Calculated properties

r²SCAN run on vanadium(II) selenide [No. 194], +2% [0001] uniaxial strain (remark: not the ground state; without LO-TO splitting) finished: ω_max(Γ) = 245 cm-1
TM run on TiHfCN [Pmm2], on the lattice of TiNbCN finished: average DOS within approximately ±0.2 eV of the Fermi level = 0.662 states/eV per atom, mean Fermi speed = 2.701 10⁵ m/s